DFT results

zinc-blende GaAs, carbon in an interstitial position, spin-polarized, total moment 2 μB at charge state 0 and 1 μB at charge state -1 | DD-r2SCAN (remark: the spin is unsure; one vibration describes it poorly; such barriers missed their lab check, and real ones can be far lower) | classical capture barrier from the configuration-coordinate curves (electron capture at charge 0): 0.03 eV | Marcus capture barrier (electron capture at charge 0): 0.01 eV
monoclinic ZrO2, carbon incorporated on the oxygen sublattice, O site, CN = 4 (Zr), d_avg = 2.21 Å, M = 1 μB (q = +1), 0 μB (q = 0), metastable at q = +1 | HISS (remark: one charge is never the lowest (negative U); the host also self-traps holes; such barriers missed their lab check, and real ones can be far lower) | classical capture barrier from the configuration-coordinate curves (hole capture at charge 0): 1.13 eV | Marcus capture barrier (hole capture at charge 0): 1.08 eV
monoclinic HfO2 (P2_1/c), lanthanum–carbon defect pair (La_{Hf}–C_{O}), O site, CN = 3 (Hf), d_avg = 2.08 Å, M = 1 μB (q = +2), 2 μB (q = +1), metastable at q = +1 | HSE06 (remark: it has rearranged away from the named sites; one charge is never the lowest (negative U); the host also self-traps holes; from an extrapolated curve; such barriers missed their lab check, and real ones can be far lower) | classical capture barrier from the configuration-coordinate curves (hole capture at charge +1): 2.43 eV
4H-SiC (P6_3mc), hydrogen–gallium defect pair (H_{i}–Ga_{Si}), k configuration on the Si sublattice, M(q = -1) = 1 μ_B, M(q = -2) = 0 μ_B | r²SCAN (remark: one charge is never the lowest (negative U); the pair isn't bound at some charges; from an extrapolated curve; such barriers missed their lab check, and real ones can be far lower) | classical capture barrier from the configuration-coordinate curves (hole capture at charge -2): 0.28 eV
zinc-blende ZnS, silver incorporated on the zinc sublattice, spin-polarized, total moment 1 μB at charge state 0 and 0 μB at charge state -1 | HISS (remark: from an extrapolated curve; such barriers missed their lab check, and real ones can be far lower) | classical capture barrier from the configuration-coordinate curves (hole capture at charge -1): 0.21 eV
BN (F-43m), N on B's site, net spin 1 μB at charge +1 and 0 μB at charge 0 | DD-r2SCAN (remark: from an extrapolated curve; such barriers missed their lab check, and real ones can be far lower) | classical capture barrier from the configuration-coordinate curves (electron capture at charge +1): 2.35 eV
HfZrO4 (Pc), iron incorporated on the hafnium sublattice, spin-polarized, total moment 5 μB at charge state -1 and 4 μB at charge state -2 | r²SCAN (remark: such barriers missed their lab check, and real ones can be far lower) | classical capture barrier from the configuration-coordinate curves (electron capture at charge -1): 0.17 eV | Marcus capture barrier (electron capture at charge -1): 0.15 eV
InGaZnO4 (P2/m), zinc–silicon defect pair (Zn_{Ga}–Si_{Ga}), cation-ordered structure, total magnetic moment 1 μB for q = +1 and 0 μB for q = 0 | HISS (remark: the carrier changes its orbital on the way; from an extrapolated curve; such barriers missed their lab check, and real ones can be far lower) | classical capture barrier from the configuration-coordinate curves (hole capture at charge 0): 0.02 eV
wurtzite AlN, rhenium incorporated on the aluminum sublattice, spin-polarized, total moment 1 μB at charge state +1 and 0 μB at charge state 0 | r²SCAN (remark: such barriers missed their lab check, and real ones can be far lower) | classical capture barrier from the configuration-coordinate curves (electron capture at charge +1): 1.08 eV | Marcus capture barrier (electron capture at charge +1): 0.79 eV | Marcus capture barrier (hole capture at charge 0): 1.47 eV
sapphire (Al2O3), gold incorporated on the aluminum sublattice, spin-polarized, total moment 2 μB at charge state 0 and 1 μB at charge state -1 | DD-r2SCAN (remark: such barriers missed their lab check, and real ones can be far lower) | classical capture barrier from the configuration-coordinate curves (hole capture at charge -1): 2.39 eV | Marcus capture barrier (hole capture at charge -1): 1.65 eV
diamond (C), gold at a substitutional site, spin-polarized, total moment 2 μB at charge state -1 and 1 μB at charge state -2 | HSE06 (remark: from an extrapolated curve; such barriers missed their lab check, and real ones can be far lower) | classical capture barrier from the configuration-coordinate curves (electron capture at charge -1): 0.62 eV
wurtzite GaN, vacancy–arsenic defect pair (V_{N}–As_{N}), net spin moment: 0 μB for charge +1, 1 μB for charge 0, metastable defect configuration for charge +1 | r²SCAN (remark: such barriers missed their lab check, and real ones can be far lower) | classical capture barrier from the configuration-coordinate curves (electron capture at charge +1): 0.04 eV | Marcus capture barrier (electron capture at charge +1): 0.03 eV | classical capture barrier from the configuration-coordinate curves (hole capture at charge 0): 0.76 eV | Marcus capture barrier (hole capture at charge 0): 0.62 eV
Si-I, copper–zinc defect pair (Cu_{i}–Zn_{Si}), spin-polarized, total moment 1 μB at charge state 0 and 0 μB at charge state -1 | r²SCAN (remark: from an extrapolated curve; such barriers missed their lab check, and real ones can be far lower) | classical capture barrier from the configuration-coordinate curves (electron capture at charge 0): 0.74 eV
cubic Sc2O3 (Ia-3), Mg on Sc's site, on the Sc site with 6 O neighbours at a mean 2.12 Å, net spin 1 μB at charge 0 and 0 μB at charge -1, in a metastable form at charge 0 | HSE06 (remark: the same atoms are lower as another defect; from an extrapolated curve; such barriers missed their lab check, and real ones can be far lower) | classical capture barrier from the configuration-coordinate curves (hole capture at charge -1): 0.06 eV | Marcus capture barrier (hole capture at charge -1): 0.09 eV
bixbyite In2O3 (Ia-3), vacancy–tin defect pair (V_{In}–Sn_{In}), on In bonded to 6 O at 2.18 Å on average and In bonded to 6 O at 2.19 Å on average, magnetization 1 μB per cell at charge -1 and 0 μB per cell at charge -2, not the lowest-energy form at charge -2 | DD-r2SCAN (remark: one charge is never the lowest (negative U); such barriers missed their lab check, and real ones can be far lower) | classical capture barrier from the configuration-coordinate curves (electron capture at charge -1): 0.00 eV | Marcus capture barrier (electron capture at charge -1): 0.01 eV
tetragonal SrTiO3, molybdenum incorporated on the titanium sublattice, spin-polarized, total moment 2 μB at charge state 0 and 3 μB at charge state -1 | HISS (remark: the carrier changes its orbital on the way; depends on the cell's size; may include a distortion of the host itself; such barriers missed their lab check, and real ones can be far lower) | classical capture barrier from the configuration-coordinate curves (electron capture at charge 0): 0.02 eV | Marcus capture barrier (electron capture at charge 0): 0.02 eV | Marcus capture barrier (hole capture at charge -1): 1.66 eV
β-Ga2O3, vacancy–sulfur defect pair (V_{O}–S_{O}), on O bonded to 3 Ga at 1.91 Å on average and O bonded to 3 Ga at 1.87 Å on average, magnetization 1 μB per cell at charge +1 and 0 μB per cell at charge 0, not the lowest-energy form at charge +1 | HSE06 (remark: one charge is never the lowest (negative U); from an extrapolated curve; such barriers missed their lab check, and real ones can be far lower) | classical capture barrier from the configuration-coordinate curves (electron capture at charge +1): 0.19 eV
zinc-blende GaP (F-43m), antimony incorporated on the gallium sublattice, spin-polarized, total moment 0 μB at charge state 0 and 1 μB at charge state -1 | DD-r2SCAN (remark: from an extrapolated curve; such barriers missed their lab check, and real ones can be far lower) | classical capture barrier from the configuration-coordinate curves (electron capture at charge 0): 0.02 eV | Marcus capture barrier (electron capture at charge 0): 0.01 eV
rhombohedral perovskite LaAlO3, nickel incorporated on the aluminum sublattice, spin-polarized, total moment 1 μB at charge state 0 and 2 μB at charge state -1 | r²SCAN (remark: such barriers missed their lab check, and real ones can be far lower) | classical capture barrier from the configuration-coordinate curves (electron capture at charge 0): 0.79 eV | Marcus capture barrier (electron capture at charge 0): 1.02 eV | Marcus capture barrier (hole capture at charge -1): 0.01 eV
Ge-I, phosphorus–bismuth defect pair (P_{Ge}–Bi_{Ge}), spin-polarized, total moment 0 μB at charge state +2 and 1 μB at charge state +1 | DD-r2SCAN (remark: one charge is never the lowest (negative U); the pair isn't bound at some charges; from an extrapolated curve; such barriers missed their lab check, and real ones can be far lower) | classical capture barrier from the configuration-coordinate curves (electron capture at charge +2): 0.23 eV | Marcus capture barrier (electron capture at charge +2): 0.12 eV | Marcus capture barrier (hole capture at charge +1): 0.00 eV
alpha-quartz SiO2 (P3_221), hydrogen–carbon defect pair (H_{i}–C_{Si}), net spin moment: 1 μB for charge 0, 0 μB for charge -1, metastable defect configuration for charge -1 | HISS (remark: it has rearranged away from the named sites; one charge is never the lowest (negative U); such barriers missed their lab check, and real ones can be far lower) | classical capture barrier from the configuration-coordinate curves (electron capture at charge 0): 0.01 eV | Marcus capture barrier (electron capture at charge 0): 0.00 eV
β-Si3N4, oxygen–aluminum defect pair (O_{N}–Al_{Si}), 3-fold Si-coordinated N site, mean distance 1.73 Å, total magnetic moment 0 μB for q = 0 and 1 μB for q = -1 | HISS (remark: one charge is never the lowest (negative U); one vibration describes it poorly; such barriers missed their lab check, and real ones can be far lower) | classical capture barrier from the configuration-coordinate curves (hole capture at charge -1): 1.80 eV
wurtzite ZnO (P6_3mc), vacancy–fluorine defect pair (V_{Zn}–F_{O}), spin-polarized, total moment 1 μB at charge state 0 and 0 μB at charge state -1 | r²SCAN (remark: such barriers missed their lab check, and real ones can be far lower) | classical capture barrier from the configuration-coordinate curves (electron capture at charge 0): 0.38 eV | Marcus capture barrier (electron capture at charge 0): 0.49 eV | classical capture barrier from the configuration-coordinate curves (hole capture at charge -1): 0.00 eV | Marcus capture barrier (hole capture at charge -1): 0.00 eV
Cu2O (Pn-3m), interstitial H, net spin 0 μB at charge +1 and 1 μB at charge 0, in a metastable form at charge 0 | HSE06 (remark: one vibration describes it poorly; such barriers missed their lab check, and real ones can be far lower) | classical capture barrier from the configuration-coordinate curves (hole capture at charge 0): 1.28 eV